When a neutral missing S atom (V_S) (site 2 of 2) in Ge7S2Se3Te2 in Cm (42-atom cell, from the pure elements) is calculated with PBEsol, the E_form is 1.93 eV. When neutral antisite Sn on the Te sublattice (Sn_Te) (next to 6 Sn) in Sn4Ge2S3Te3 in Pm (24-atom cell, from the pure elements) is calculated with PBEsol, the E_form is 1.23 eV.